{"formula": "Ni₂Rh₁₃", "sg": "No. 2", "xc": "r2SCAN", "maximum atomic magnetic moment μ_max [μB]": 1.03, "saturation magnetic polarisation Js [T]": 0.68, "magnitude of the spin polarization at the Fermi level [%]": 10, "E(lowest non-FM order) − E(FM) [meV per magnetic atom]": 6}
{"formula": "Zr₃SiC", "sg": "No. 63", "case": "(010) surface plane", "xc": "r2SCAN", "E_surf [J/m^2]": 1.97}
{"formula": "TiNi₂Cu", "sg": "No. 59", "case": "(100) surface plane, slab: large", "xc": "the study of adsorption in HSE06+D4 (starting from r²SCAN's structures)", "ΔE_ads of N (HSE06-D4) [eV]": -1.22, "ΔE_ads of O (HSE06-D4) [eV]": -1.21, "HSE06-D4 adsorption energy of N relative to that of O [eV]": -0.006}
{"formula": "Ti2NbCo3", "sg": "Imma", "xc": "r2SCAN", "equilibrium crystal shape (ECS) elongation": 1.02, "flatness of the minimum-surface-energy crystal shape": 1, "surface energy weighted by Wulff facet area fractions [J/m^2]": 2.44, "E_f of a 5 nm nanoparticle [eV atom⁻¹]": -0.036, "Wulff shape sphericity Ψ": 0.94}
{"formula": "cubic Mg₂Si", "xc": "r²SCAN+rVV10", "formation enthalpy [eV atom⁻¹]": -0.20, "experiment": "formation enthalpy -63.59 kJ/mol (cubic)"}
{"formula": "LaPr₃Co₈Sb₈", "sg": "No. 123", "xc": "r2SCAN", "modulus of rigidity (G) [GPa]": 49, "E [GPa]": 125}
{"formula": "Ag2CdGeTe3Se", "sg": "P1", "xc": "r2SCAN", "net spin moment [μB per atom]": 0.00}
{"formula": "Pt₃SnBi₅", "sg": "No. 157", "xc": "PBEsol", "density [g/cm^3]": 12.86, "energy relative to the most stable decomposition products [meV per atom]": 40, "density of states at the Fermi energy [per eV per atom]": 0.46}